PBEsol on r2SCAN+rVV10 geometries run on unsupported (-111) nanosheet comprising 6 cationic layers of m-ZrO2 (P21/c), bare, doped with 1 Y for Zr and 1 interstitial H per 44 Å² cell, dopants in the middle layers (remark: not checked against measurements) finished: solution energy, taking up bixbyite Y2O3 and H2O and giving off monoclinic ZrO2 = 0.016 eV per Y, absolute change in vacuum-level offset upon doping = 0.14 eV
r2SCAN+rVV10 run on a free-standing (010) film of 6 cation layers cut from polar orthorhombic (Pca21) Hf0.5Zr0.5O2, polar axis c, Hf and Zr in alternate planes, 2×1 cell, bare, doped with 2 Y for Hf and 1 O vacancy per 53 Å² cell, dopants in the outermost cation layer (remark: not checked against measurements) finished: ΔE_sol (host + bixbyite Y2O3 → doped host + monoclinic HfO2) = -0.157 eV per Y, change in the vacuum level difference across the slab relative to the undoped slab (surface closer to the dopants minus surface farther away) = -1.66 eV